Formula; Space group; System; Functional; Remark; Result
SnGe11; Pm, monoclinic; neutral Ge vacancy defect (site 5 of 11), periodic cell with 24 atoms; DFT-r2SCAN; -; "average outward relaxation of the first-neighbor shell around the defect -0.053 Å; maximum atomic displacement in the host lattice 0.351 Å"
Sc2Ir3Rh3B4; P2/m, monoclinic; -; r²SCAN+rVV10; -; N(E) within ~0.4 eV of E_F 0.377 states/eV per atom
YInO3; P63cm; Ru substituting for In, 1 in 6; TASK; -; computed electronic gap between occupied and empty levels 0.467 eV
TiNbSi4; C2/m, monoclinic; -; MS-PBEl; -; N(E) within ~0.4 eV of E_F 0.391 states/eV per atom
ullmannite-type IrSbSe; P213; -; DFT-HSE06; -; V/N 19.7 A^3/atom
(001)-oriented FeSi-type PdGa surface; -; 12.2 Å thick film; r²SCAN+D3(BJ)-ATM; -; electron work function 4.48 eV
InTaO4; Pnc2, orthorhombic; neutral Ta-on-In antisite, periodic cell with 24 atoms; WC; doubtful: the moment doesn't fit the electron count, so bands are partly filled on this k-mesh; "net spin magnetization integrated over the cell 1.129 μB; largest atomic spin magnetic moment 0.439 μB"
(110)-oriented Tl2WCl4Br2 surface; C2/m, monoclinic; 11.4 Å thick film; DFT-r2SCAN; -; electron work function 4.59 eV
PtN2; Pa-3; Cl substituting for Pt, 1 in 8; PET-OMAD-S (machine-learned potential); -; substitution energy E_sub 5.04 eV
Pd6Cu6In2Sn; C2/m, monoclinic; -; DFT-PBEsol; -; "N(E) within ~0.4 eV of E_F 0.384 states/eV per atom; E_mix (ref. Pd2Cu2Sn and Pd2Cu2In, both C2/m) 0.571 meV atom⁻¹"
CaRuPtSi2; I-4m2, tetragonal; Ge incorporated on the Si sublattice, 1/10 substitution; rMS-RPBEl; doubtful: it includes the strain energy of another functional's geometry; substitution energy E_sub 0.35 eV
Hf3Si; I4/mmm; (100) surface, 6.2 Å film; DFT (LDA); doubtful: it includes the strain energy of another functional's geometry; surface formation energy 2.12 J/m^2
CaNiSi2; -; film with its surfaces parallel to the (11-20) planes, ~8 Å thick, indexed on the ordered crystal's axes, outermost Ca replaced by La; SG4; -; electron work function 3.51 eV
(10-10)-oriented Sc6ZnTe2 surface; P-62m, hexagonal; 6.7 Å thick film; DFT-PBEsol; -; surface formation energy 1.05 J/m^2
NiCuS4; C2/c, monoclinic; -; HISS; -; N(E) within ~0.4 eV of E_F 0.320 states/eV per atom
HfNbMn2; Fm-3m, cubic; neutral Mn-on-Hf antisite, periodic cell with 32 atoms; DFT-r2SCAN; doubtful; net spin magnetization integrated over the cell 12.88 μB